## polar orthorhombic (Pca21) Hf0.5Zr0.5O2 with Y on 12.5% of the cation sites and Ta on 12.5% of the cation sites, stress-free, one quasi-random Hf12Zr12Y4Ta4O64 cell, single domain, axis 1 the long one and 3 along the polarization as counted from fluorite
r²SCAN+rVV10 results
remark: not checked against measurements
piezoelectric stress constant e33: -1.69 C m⁻²
piezoelectric stress constant e31: -1.91 C m⁻²
piezoelectric stress constant e32: -1.71 C m⁻²
piezoelectric stress constant e15: -0.28 C m⁻²
piezoelectric stress constant e24: 0.72 C m⁻²

## reaction Mo(C6H6)2* → Mo(cyclo[CCHCHCHCHCH])(C6H6)* + H* on Si-terminated Mo3Si(110)
rev-vdW-DF2 results
remark: this method puts whole depositions too far uphill
energy change of the surface reaction, each species adsorbed on its own: -1.42 eV

## gaseous SnCl3(NHEt)
PBE0-D3(BJ) results
closest Sn-Cl separation between the central atom and its ligands: 2.305 Å
longest Sn–Cl distance from central atom to ligand: 2.317 Å
r(Sn-N) between the central atom and the ligand: 1.998 Å
IAO atomic charge at the Sn centre: 1.35 e
Q<sub>Bader</sub> of the central Sn: 2.08 e

## otherwise H-covered 4H-SiC(0001) with bilayer steps, reaction C3H8(g) → CH(CH3)2* + H* (dissociative adsorption; CH(CH3)2 goes to the Si atom and H to the C atom) at an atom of a step's edge and the lower terrace's nearest (bare C and bare Si), 2.62 nm² cell
r²SCAN+rVV10 results
TS distance between the C and Si atoms that become bonded: 2.32 Å
TS distance between the H and C atoms that become bonded: 1.76 Å
transition-state interatomic distance of the C–H bond broken in the reaction: 1.34 Å
lower bound on the TS imaginary frequency: 1138 1/cm

## isolated neutral Ti–Re diatomic system, energetically lowest electronic state obtained
scalar-relativistic r²SCAN results
excitation energy from the lowest to the next electron configuration found at 0.7 Å: 0.81 eV
excitation energy from the lowest to the next electron configuration found at 1.6 Å: 0.51 eV
excitation energy from the lowest to the next electron configuration found at 1.8 Å: 0.82 eV
excitation energy from the lowest to the next electron configuration found at 2 Å: 0.22 eV

## wurtzite GaN (P63mc), Fe on Ga's site next to a vacancy of N, charge +1, spin 5/2, about Cs symmetry
r²SCAN on HSE06 geometries results
total spin population on the Fe atoms: 3.92 electrons
total spin population on the Ga atoms: 0.28 electrons
total spin population on the N atoms: 0.81 electrons

## peroxide O-O bond arising from self-trapping of holes (net charge +2) in the amorphous InGaZnO<sub>4</sub> network, residing within a few Å of oxygen at the upper edge of the valence band, initially 1.89, 1.98, 2.00 and 2.00 Å from its bonded zinc atoms
DD-PBE0 results
remark: a learned potential made the glass; not checked against measurements, and a related check on crystals missed; one site in one model
transition level ε(+2/0) measured down from the CBM: 1.99 eV
transition level ε(+2/0) measured from the VBM: 1.36 eV

## CH<sub>2</sub>NH_ads on cobalt (0001)
rev-vdW-DF2 results
remark: this method missed its lab check
chemisorption or physisorption energy (negative if bound): -1.53 eV
formation energy referenced to gas-phase CH<sub>4</sub>, NH<sub>3</sub> and H<sub>2</sub>: 0.87 eV

## P42/nmc-phase ZrO<sub>2</sub> whose cation sites are 6.25% Y and whose O sites are 1.56% vacant, the vacancies compensating the dopant, polar-phase (001) in-plane lattice, ε<sub>∥</sub> = -1%, this phase in its lowest-energy epitaxial orientation, single quasirandom Zr<sub>30</sub>Y<sub>2</sub>O<sub>63</sub> supercell
HSE06 on r²SCAN+rVV10 geometries results
remark: not checked against measurements
highest occupied state relative to that of the polar Pca2_1 film (anion alignment): -0.12 eV
CBM position referenced to the CBM of the polar Pca21 film, using anion alignment: 0.68 eV

## aqueous cleavage of the Si-Si bond of Si(OH)-Si across the dimer of a nine-atom cage cut from Si(100) and capped with H (a cluster model of silicon) by water, direct mechanism in pure water, no adduct, 3 extra explicit H2O
B3LYP-D4/C-PCM results
remark: this method missed its lab check; a lower path may exist
Gibbs energy change at 25 °C on going from the structure at the foot of the ωB97M-V barrier to the one at its top: 88.0 kJ/mol

## a 5-atom Bi cluster on Si(100)-(2×1), with one H on each dimer atom, unreacted with the surface
rev-vdW-DF2 results
remark: the same calculation in r2SCAN+rVV10 missed its lab check; the flat form isn't level
energy of the heaped or upright form less the flat-lying form: -0.96 eV

## fluorinated wz-ZnO(10-10), 11.9 F nm⁻², ligand transfer F* + HBr → Br* + HF, which hands Br to a top Zn atom (originally bonded to 4 F and 1 O), surface unit cell of 1.34 nm²
r²SCAN+rVV10 results
remark: this method missed its lab check on barriers; a higher saddle may lie on the way; the saddle covers only a later part of the step; the surface is metastable, as it has a lower form
energy barrier from the adsorbed state: 0.04 eV
saddle-point energy relative to the separated reactants: -0.40 eV
overall barrier including desorption (largest rise from any state to a later one): 0.32 eV